Task: estimate the revPBE result for PbSnSbBi (R3m, #160).
Answer: cell volume per atom 35.8 Å^3/atom